Calculated properties

Crystal; Symmetry; Case; Theory; Remark; Result
Cs2PtCl3F3; Fmm2; -; PBE0; -; "theoretical largest Eg near the Fermi energy 4.357 eV; theoretical HOMO-LUMO gap 4.357 eV"
ordered Al0.5In0.5CuO2; P-3m1; -; PBE0+D3(BJ)-ATM; -; "theoretical largest Eg near the Fermi energy 2.762 eV; theoretical HOMO-LUMO gap 2.762 eV"
wurtzite AlP; -; (10-10) face, 16.6 Å thick layer; PBE+D3; -; IP 5.67 eV
Sr4ZrSn3O12; P4/m; -; PBEsol; -; conduction-band effective mass 0.39 m_0
purple plague (AuAl2); Fm-3m; -; SevenNet-l3i5 (machine-learned potential); -; bulk modulus 103 GPa
ordered Ga0.5Al0.5N; R3m; (11-20) face, 9.4 Å thick layer; LDA; -; theoretical Eg 2.04 eV
TaMo2ReS4Te4; Pm; -; SevenNet-0 (machine-learned potential); doubtful: it includes the strain energy of another functional's geometry; E_f -0.54 eV/atom
Ga6As3PN2; P1; -; PBEsol; -; conduction-band effective mass 0.09 m_0